Formula  Symmetry  System  Theory  Remark  Result  lab value
Nb2CSi  #194  -  PET-OMAD-S (machine-learned potential)  -  elastic stiffness constant C44 172.8 GPa; Poisson's ratio (Hill) 0.276; longitudinal acoustic velocity (polycrystalline average) 7.024 km/s; transverse wave speed cT in a polycrystalline solid 3.909 km/s; Debye temperature from elastic wave velocities 541.5 K  -
AlSn2MgSr  #119  -  PBEsol+D3(BJ)  -  density of states N(E) averaged over approximately EF ± 0.2 eV 0.319 states/eV per atom  -
VBa2O4  #139  biaxial ε∥ = +2%, (100) plane  GGA-PBEsol  -  total magnetic moment per atom 0.11 Bohr magnetons per atom  -
HgZr2Mg2  #139  -  HSE  -  density of states N(E) averaged over approximately EF ± 0.2 eV 0.702 states/eV per atom; G_VRH 28.68 GPa; polycrystalline Young's modulus (Hill) 75.71 GPa; elastic stiffness constant C11 88.46 GPa; elastic stiffness constant C12 72.34 GPa; elastic stiffness constant C13 57.07 GPa  -
Cu3WTi4  #123  -  TPSS  -  total magnetic moment per atom 0.25 Bohr magnetons per atom  -
AlTiY  #129  -  GGA-PBEsol  -  K0 74 GPa  -
InLu2La  #123  -  HSE12s  -  lowest q = 0 optical phonon frequency ν_opt (minus sign if imaginary) 67.30 1/cm  -
ZrGe2O6  #162  -  GGA-PBEsol  -  G_VRH 117.9 GPa; polycrystalline Young's modulus (Hill) 301.0 GPa; elastic stiffness constant C11 398.4 GPa; elastic stiffness constant C12 163.8 GPa; elastic stiffness constant C13 152.0 GPa  -
Al3V2  #12  under uniaxial strain of +2% in the [001] direction, other dimensions fixed  r²SCAN  -  density of states N(E) averaged over approximately EF ± 0.2 eV 0.351 states/eV per atom; E_strained − E_unstrained 4.325 meV/atom; uniaxial stress σ (positive in tension) 4.777 GPa  -
Al3ZrHf2  #65  constrained to the Hf2ZrIn3 lattice  PET-OMat-S (machine-learned potential)  -  lowest q = 0 optical phonon frequency ν_opt (minus sign if imaginary) 97.16 1/cm  -
FeNaS3  #148  biaxial ε∥ = +1%, (0001) plane  GGA-PBEsol  -  lowest q = 0 optical phonon frequency ν_opt (minus sign if imaginary) 64.95 1/cm  -
BaPtGa3  I4mm  -  AM05  -  formation energy -0.64 eV/atom  -
Mg2Zn2SeTe3  Cm  on the lattice of Mg2Zn2STe3  r²SCAN  without LO-TO splitting  ω_max(Γ) 309 1/cm  -
MoIr  P4/mmm  -  GGA-PBEsol  -  formation energy -0.31 eV/atom  -
wurtzite CdSe  P63mc  -1% uniaxial strain along [1-100]  r²SCAN  -  theoretical Eg 1.06 eV  unstrained CdSe (P63mc): band gap = 1.7 eV (300 K)
diarsenic triselenide  #12  -  rev-vdW-DF2  -  theoretical minimum vertical band gap 0.619 eV  As2Se3 (phase not stated): smallest direct gap = 2.0 eV (single crystal, 300 K, optical absorption)